Computed values

- Sn6S2PoTe3 [No. 12]: r2SCAN meta-GGA average Po-site bond length (6 nearest neighbors) 3.186 angstrom